DFT results

## Ti5CuAl4 (P4/mmm), (101) surface, 11.1 Å film
r2SCAN results
surface energy: 2.21 J/m2

## rhombohedral Pb4SSe2Te(11-20) surface (R3m, no. 160), slab thickness = 6.5 Å
PBEsol results
surface energy: 0.50 J/m2

## tetragonal CoPd3(100) surface (I4/mmm, no. 139), slab thickness = 3.8 Å
r2SCAN results
remark: doubtful: it includes the strain energy of another functional's geometry
surface energy: 1.63 J/m2

## monoclinic SrCu2In5(001) surface (C2/m, no. 12), slab thickness = 8.1 Å
r²SCAN+SOC results
surface energy: 0.70 J/m2

## triclinic Pt2Cu13(010) surface (P-1, no. 2), slab thickness = 10.7 Å
r²SCAN+SOC results
remark: doubtful: it includes the strain energy of another functional's geometry
surface energy: 2.00 J/m2

## monoclinic Y4N2Te3(010) surface (C2/m, no. 12), slab thickness = 8.1 Å
AM05 results
remark: doubtful: it includes the strain energy of another functional's geometry
surface energy: 0.83 J/m2

## Y2RhZn6 (P-3m1), (11-20) surface, 5.6 Å film
HSE12s results
remark: doubtful: it includes the strain energy of another functional's geometry
surface energy: 1.17 J/m2

## tetragonal Zr4PtAg(101) surface (P4/mmm, no. 123), slab thickness = 9.5 Å
r2SCAN results
surface energy: 1.93 J/m2

## tetragonal Ta2Ni3(100) surface (P4/nmm, no. 129), slab thickness = 4.7 Å
HSEsol results
remark: doubtful: it includes the strain energy of another functional's geometry
surface energy: 3.39 J/m2

## orthorhombic Ir5Pt(010) surface (Cmmm, no. 65), slab thickness = 5.8 Å
PBEsol results
surface energy: 3.43 J/m2

## cubic Ca2AuBi(110) surface (Fm-3m, no. 225), slab thickness = 7.9 Å
r2SCAN results
surface energy: 0.57 J/m2

## monoclinic TaPt2Se3Te3(010) surface (Cm, no. 8), slab thickness = 3.8 Å
HSE06 results
remark: doubtful: it includes the strain energy of another functional's geometry
surface energy: 0.28 J/m2